Calculated properties

Task: estimate the HSE06@PBE result for the (010) surface of β-TaNO (P21/c) (10.1 Å film).
Answer: E_vac − E_CBM 2.27 eV

Task: estimate the MACE-MPA-0 (machine-learned potential) result for orthorhombic MnCu₂GeS₄.
Answer: formation enthalpy -0.43 eV/atom

Task: estimate the HSE06@PBE result for a (110) slab of B2 CsI (film thickness 6.6 Å).
Answer: VBM depth below vacuum 5.68 eV
Measurements on CsI (Pm-3m) find an ionisation energy of 6.45 eV (photoelectric threshold).

Q: What does DFT (PBE) give for a (100) slab of theta-Al₂O₃ (film thickness 17.4 Å)?
A: The VBM depth below vacuum is 6.82 eV.